When a near-interface O interstitial at HfO$_2$ on GaN(0001) (1.0 Å into the amorphous HfO2 from interface 1, the Ga face, (0001), of GaN against HfO2, bonded to 2 Ga + 1 N at charge +2, bonded to 1 Ga + 2 Hf at charge -2) is calculated with HSE06 (remark: one site in one model; a metastable level; the defect moves or rebonds away from this site; its depth differs with its charge; this method missed its lab check; includes rebonding), the vertical charge transition level above the GaN VBM (charge +1 → 0) is 2.29 eV, the relaxation energy after the vertical transition from charge +1 to 0 is 1.82 eV and the total mass-weighted displacement, +1/0 is 19.8 amu^½ Å. We ran HSE06 on an N vacancy near the interface of pseudomorphic Al0.5Ga0.5N on GaN(0001) (6.1 Å into the GaN from interface 2, the N face, (000-1), of GaN against Al0.5Ga0.5N, at a site bonded to 4 Ga) (remark: one site in one model; a metastable level; this method missed its lab check) and found that its vertical charge transition level above the GaN VBM (charge +3 → +2) is 1.48 eV, its relaxation energy after the vertical transition from charge +3 to +2 is 0.95 eV, its vertical charge transition level above the GaN VBM (charge +2 → +3) is -0.35 eV, its relaxation energy after the vertical transition from charge +2 to +3 is 0.87 eV and its total mass-weighted displacement, +3/+2 is 4.0 amu^½ Å. We ran HSE06 on a near-interface H interstitial at Al$_2$SiO$_5$ on GaN(0001) (interface 2: Al$_2$SiO$_5$ on the (000$\bar{1}$) N-terminated face of GaN, site 0.3 Å into the GaN, bonded to 1 N at q = +1, to 1 Si at q = -1) (remark: one site in one model; a metastable level; the H stays a proton, with its electrons on the stack's own atoms; this method missed its lab check; includes rebonding) and found that its vertical charge transition level above the GaN VBM (charge -1 → 0) is 0.99 eV, its relaxation energy after the vertical transition from charge -1 to 0 is 1.41 eV and its total mass-weighted displacement, 0/-1 is 6.8 amu^½ Å. When nitrogen vacancy near the Si$_3$N$_4$/GaN(1$\bar{1}$00) interface (1.6 Å inside the GaN layer from interface no. 2, 4-fold Ga coordination) is calculated with HSE06 (remark: one site in one model; one charge is only metastable; this method missed its lab check), the vertical charge transition level above the GaN VBM (charge -2 → -1) is 3.46 eV, the relaxation energy after the vertical transition from charge -2 to -1 is 0.66 eV and the total mass-weighted displacement, -1/-2 is 2.4 amu^½ Å. We ran HSE06 on V_Ga near the interface of pseudomorphic Al$_{0.25}$Ga$_{0.75}$N on GaN(0001) (GaN (0001) Ga-face against Al$_{0.25}$Ga$_{0.75}$N, interface 1, 6.2 Å into GaN, site bonded to 4 N) (remark: one site in one model; this method missed its lab check) and found that its vertical charge transition level above the GaN VBM (charge -2 → -3) is 2.91 eV, its relaxation energy after the vertical transition from charge -2 to -3 is 0.69 eV, its vertical charge transition level above the GaN VBM (charge -3 → -2) is 1.70 eV, its relaxation energy after the vertical transition from charge -3 to -2 is 0.53 eV and its total mass-weighted displacement, -2/-3 is 1.8 amu^½ Å.